Q: What does HISS give for a near-interface V_O at the 4H-SiC(11-20)/SiO2 interface (4.7 Å into the amorphous SiO2 from interface 2, at a site bonded to 2 Si, Fermi level at the VBM of 4H-SiC, against O2 molecules) (remark: one site in one model; not checked against measurements)?
A: The formation energy (charge +1) is 5.27 eV and the formation energy (charge 0) is 5.76 eV.

Q: What does B2GP-PLYP-D3(BJ)//ωB97X-D3(BJ) give for the gas-phase dissociative ionization e⁻ + CrMe2 → CrMe + CH3⁺ + 2 e⁻ (remark: not checked against measurements)?
A: The thermochemical threshold energy at 0 K is 11.70 eV.

Task: estimate the PBE0-D3(BJ)//ωB97X-D3(BJ) result for the gas-phase dissociative electron attachment e⁻ + GeMeCl2 → GeCl2 + CH3⁻ (remark: not checked against measurements).
Answer: thermochemical threshold energy at 0 K 1.39 eV

Task: estimate the PBEsol (partly with r2SCAN force constants) + T-matrix and Boltzmann transport result for Ag on a lattice site (AgSi) in silicon (Si) (defects of charge +1, ignoring scattering from mobile carriers) (remark: the same calculation in r2SCAN missed its lab check on dopants that give free carriers; may not be converged in the phonon mesh; rough, as it's largely extrapolated to long waves; rough, as its electronic state depends on the k-points; the force constants are rough; sensitive to a small gap between the defect's levels).
Answer: lattice thermal conductivity at 300 K (1e21 defects/cm³) 10.2 W/(m K)

Q: What does DFT (LDA) give for TiO2 (anatase, 8 f.u.) with Ti partially replaced by 1 In and 1 P (T = 0 K, single domain, strain fixed at the zero-stress geometry, most favorable configuration found, SG Cm, ideal anatase cell axes, a ≤ b) (remark: the same calculation in r2SCAN+rVV10 missed its lab check)?
A: The mean static permittivity is 26.4, the static permittivity along a is 34.1, the static permittivity along b is 28.2 and the static permittivity along c is 17.0.

Q: What does B2GP-PLYP-D3(BJ)//ωB97X-D3(BJ) give for the gas-phase dissociative electron attachment e⁻ + AlH3(NCMe) → AlH3⁻ + MeCN (NCMe: acetonitrile) (remark: not checked against measurements)?
A: The thermochemical threshold energy at 0 K is 0.60 eV.

Q: What does PBEsol on rescaled r2SCAN geometries give for Cl trapped at a vacancy of Ir in IrAl (space group Pm-3m) (Cl next to 8 Al and 1 Ir) (remark: not checked against measurements; the real crystal is probably full of vacancies, unlike this ideal one; the small cell strains the interstitial, raising its energy)?
A: The binding energy of interstitial Cl to the vacancy (positive if they attract, without zero-point energy) is 4.57 eV and the binding energy of interstitial Cl to the vacancy (positive if they attract, with zero-point energy from r2SCAN) is 4.61 eV.

Q: What does DFT (LDA) give for wurtzite-structure GaN with 16.7% of its cation sites occupied by In ((0001)-oriented film at +3% biaxial strain, single Ga40In8N48 special quasirandom structure) (remark: not checked against measurements)?
A: The electromechanical coupling kt² is 4.8 %.

Task: estimate the r2SCAN-D4//ωB97X-D3(BJ) result for the gas-phase dissociative ionization e⁻ + CH2tBu → Me2C=CH2 + CH3⁺ + 2 e⁻ (parent molecule: neopentyl radical) (remark: not checked against measurements).
Answer: thermochemical threshold energy at 0 K 10.99 eV

Task: estimate the vdW-DF2 result for HCl adsorbed on bare Nb(110) (coverage 0.81 per nm², intact) (remark: the same calculation in r2SCAN+rVV10 missed its lab check; at best metastable, as a reacted form is lower in r2SCAN+rVV10).
Answer: adsorption energy (negative if bound) -0.17 eV

Q: What does DD-RSH-CAM give for Sb on the Al site (SbAl) in corundum (alumina)?
A: The distance from the Sb atom to its nearest neighbour, O (charge -2) is 2.07 Å, the displacement of the Sb atom from the lattice site (charge -2) is 0.78 Å, the distance from the Sb atom to its nearest neighbour, O (charge -4) is 2.05 Å and the displacement of the Sb atom from the lattice site (charge -4) is 0.99 Å.

Q: What does r2SCAN-D4/SMD//B3LYP-D4 with no outer waters and a literature proton hydration energy give for H⁺ release from aqueous [Fe(OH)(H2O)5]⁺ with elimination of H2O to form dissolved [Fe(OH)2(H2O)3] (remark: the same calculation in ωB97M-V/SMD missed its lab check; the method's mean absolute error on like measurements is 4.0 log units)?
A: The pKa at 25 °C is 10.2.

Task: estimate the r2SCAN-D4/SMD//B3LYP-D4 with no outer waters result for the aqueous conversion of [Cu(HO2)(OH)(H2O)3] (square pyramidal, doublet, ligand bound by 1 O, protonated at O) to [Cu(O2)(H2O)] (linear, doublet, ligand bound by 1 O) (balanced by liquid water; ligand, in any protonation state: peroxide) (remark: not checked against measurements).
Answer: standard Gibbs energy change at 25 °C 31.5 kJ/mol

Task: estimate the scalar-relativistic r2SCAN result for an isolated F⁰–Os⁰ atom pair (state: lowest found, ratio: interaction energy / unscreened nuclear repulsion energy) (remark: not checked against measurements; lacks spin-orbit coupling, which matters here).
Answer: screening function (1.4 Å apart) 0.000269, screening function (1.5 Å apart) -0.000246 and screening function (1.6 Å apart) -0.000561

Q: What does transition-state theory on rev-vdW-DF2//r2SCAN+rVV10 give for the reaction N-H* + MoCl5 → N-MoCl4* + HCl at a full inhibitor layer of dichlorodimethylsilane (bound by SiMe2Cl2 + H* → SiC2H6Cl* + HCl; 2.6 per nm²) on amorphous Si3N4 film surface with NH2 and NH site densities of 4.3 and 4.3 nm⁻², respectively (1.16 nm² supercell, gas pressure 10 Pa) (remark: not checked against measurements; from a constrained structure, not a true saddle; its edge-sharing tetrahedra may be unusually reactive; its electronic state is in doubt; one patch of a glass that a learned potential made; the slab has a lower form; with estimated vibrations)?
A: The Arrhenius activation energy of the reaction from the adsorbed state (400 °C) is 0.96 eV and the log10 of the rate constant of the reaction from the adsorbed state in s⁻¹ (400 °C) is 3.5.

Task: estimate the DFT-PBEsol result for wz-AlN:Mg,Ti with 16.7% Mg and 16.7% Ti as percentages of all cation sites (zero stress, one Al32Mg8Ti8N48 special quasirandom structure (SQS)) (remark: not checked against measurements).
Answer: lattice constant a 3.193 Å and lattice constant c 5.006 Å

Q: What does LAK on r2SCAN geometries give for GaAs (F-43m) with Be on 1.56% of the Ga sites (3.4×10²⁰ cm⁻³) (periodic array of neutral dopants, at the undoped r2SCAN lattice, no spin-orbit coupling) (remark: not checked against measurements)?
A: The Fermi level below the valence band edge is 0.140 eV and the Fermi level below the conduction band edge is 1.558 eV.

Q: What does PBEsol on HSE06 geometries give for an O vacancy (charge 0; 0.2 Å into the Si0.75Ge0.25 from the interface; nearest its centre are Si at 1.4 Å, Si at 1.4 Å and O at 2.5 Å) in a stack of SiO2/Si0.75Ge0.25(001) system with the in-plane lattice parameter fixed to that of Si (remark: atoms' shifts narrowly missed their lab check; one small model of the interface; the alloy is an ordered stand-in)?
A: The initial-state Si 2p binding-energy shift caused by the defect (mean over 2 atoms 1.4 Å from the defect's centre) is -0.09 eV, the initial-state O 1s binding-energy shift caused by the defect (one atom 2.5 Å from the defect's centre) is 0.02 eV, the initial-state O 1s binding-energy shift caused by the defect (one atom 2.6 Å from the defect's centre) is 0.00 eV, the initial-state O 1s binding-energy shift caused by the defect (one atom 3.1 Å from the defect's centre) is 0.10 eV, the initial-state Si 2p binding-energy shift caused by the defect (mean over 4 atoms 3.2 Å from the defect's centre) is 0.09 eV and the initial-state O 1s binding-energy shift caused by the defect (mean over 2 atoms 3.7 Å from the defect's centre) is 0.03 eV.

Task: estimate the r2SCAN-D4//ωB97X-D3(BJ) result for the gas-phase EI fragmentation pathway BCl2Br + e⁻ → BCl2 + Br⁺ + 2e⁻ (remark: not checked against measurements).
Answer: thermochemical threshold energy at 0 K 15.98 eV

Task: estimate the LAK result for 3R-CNb2S2 (crystal structure from r2SCAN) (remark: without dispersion, so weakly bound layers or chains may lie too far apart).
Answer: ballistic conductance per area (across the (0001) plane) 0.120 ×10¹⁵ S/m², ballistic conductance per area (across the (10-10) plane) 0.494 ×10¹⁵ S/m², ballistic conductance per area (across the (11-20) plane) 0.499 ×10¹⁵ S/m² and ballistic conductance per area (across the (10-11) plane) 0.493 ×10¹⁵ S/m²

Task: estimate the rev-vdW-DF2//r2SCAN+rVV10 result for CH4 on (2×1) Si0.5Ge0.5(100) with the dimer dangling bonds saturated by chlorine, one Cl per dimer atom (molecular adsorption, coverage 0.82 nm⁻²) (remark: not checked against measurements; one random arrangement of the alloy).
Answer: adsorption energy (negative if bound) -0.10 eV

Q: What does transition-state theory on rev-vdW-DF2//r2SCAN+rVV10 give for tricarbonyl(1,3-cyclohexadiene)ruthenium adsorbed on a full inhibitor layer of bis(dimethylamino)dimethylsilane (bound by SiMe2(NMe2)2 → SiC6H17N2* + ½ H2; 1.9 per nm²) on clean ruthenium (0001) surface (1.57 nm² supercell, gas pressure 10 Pa) (remark: not checked against measurements; it binds more strongly between the inhibitors; with estimated vibrations)?
A: The log10 of the equilibrium fractional coverage by the intact molecule, ignoring reactions (250 °C) is -10.3.

Task: estimate the r2SCAN-D4//PBE0-D3(BJ) result for the gas-phase reaction CHCCHCCHCHO → CHCCCCHCHO + H (remark: not checked against measurements).
Answer: reaction enthalpy at 298 K 302.9 kJ/mol

Task: estimate the r2SCAN+rVV10 result for wurtzite Al0.67Sc0.33N co-doped with Mg on 2.08% of cation sites and O on 2.08% of anion sites (fully relaxed, one Al31Sc16MgN47O SQS, lowest unconstrained polarization switching pathway found for 48 f.u.) (remark: not checked against measurements).
Answer: switching barrier 66.7 meV per formula unit

Task: estimate the ωB97M-V//ωB97X-D3(BJ) result for the gas-phase dissociative ionization e⁻ + GeMe3(OtBu) → GeMe2(OtBu)⁺ + CH3 + 2 e⁻ (remark: not checked against measurements).
Answer: thermochemical threshold energy at 0 K 9.47 eV

Q: What does rev-vdW-DF2//r2SCAN+rVV10 give for the reaction [C2H3O2]* + Hf(MeCp)2Me2 → Me* + [C2H3O2]Hf(MeCp)2Me (Hf(MeCp)2Me2 = dimethylbis(methylcyclopentadienyl)hafnium) at a full inhibitor layer of acetic acid (bound by AcOH + OH* → C2H3O2* + H2O; 3.4 per nm²), less one molecule per cell, on OH-terminated amorphous SiO2 (4.1 OH nm⁻²) (supercell area of 1.45 nm²) (remark: not checked against measurements; one patch of a glass that a learned potential made; the slab has a lower form)?
A: The reaction energy (from the separated reactants to the adsorbed products) is -1.64 eV and the reaction energy (from the separated reactants to the separated products) is -0.75 eV.

Q: What does DFT (r2SCAN) give for SnO2 (P42/mnm) heavily doped with Ge to 1.1×10²¹ cm⁻³ (4.17% substitution of Sn) (non-SOC calculation, ordered array of neutral impurities, host at its undoped r2SCAN lattice constants) (remark: not checked against measurements)?
A: The dopant scattering potential for electrons (rms matrix element times cell volume, between states 0.65 Å⁻¹ apart and 1.50 eV from the band edge) is 5 eV Å³.

Task: estimate the DFT (r2SCAN) result for non-polar orthorhombic (Pbcn) HfO2 with Ce on 12.5% of the cation sites, with the dopants clustered on neighbouring sites (fully relaxed Hf28Ce4O64 supercell).
Answer: shortest edge of the pseudocubic cell 4.986 Å, middle edge of the pseudocubic cell 5.252 Å and longest edge of the pseudocubic cell 5.724 Å

Task: estimate the scalar-relativistic r2SCAN result for an isolated Zn⁰–Ir⁰ atom pair (state: lowest found, ratio: interaction energy / unscreened nuclear repulsion energy) (remark: not checked against measurements; lacks spin-orbit coupling, which matters here).
Answer: screening function (1.6 Å apart) 0.000469, screening function (1.8 Å apart) 0.000141, screening function (2 Å apart) -7.15e-06 and screening function (2.2 Å apart) -7.82e-05

Q: What does ωB97X-D3(BJ) give for gaseous TaCl3(OH)⁻ (singlet, anion of: trichloro(hydroxo)tantalum)?
A: The zero-point energy is 0.438 eV, the lowest harmonic wavenumber is 46 cm-1 and the highest harmonic wavenumber is 3950 cm-1.

Task: estimate the CCSD(T)//ωB97X-D3(BJ) result for the polar dissociation of an isolated OsBr3 molecule to OsBr2⁺ and Br⁻ by electron impact (remark: not checked against measurements).
Answer: thermochemical threshold energy at 0 K 8.24 eV

Task: estimate the PBE0-D3(BJ)/SMD//B3LYP-D4 with 12 explicit outer waters result for Ti(OH)4(H2O)2 + C2H4O3 = Ti(C2H3O3)(OH)3(H2O) + 2 H2O (aqueous) (ligand, in any protonation state: glycolate) (remark: not checked against measurements, and ωB97M-V/SMD's mean absolute error on binding constants is 1.8 log units).
Answer: log10 of the equilibrium constant at 25 °C 12.1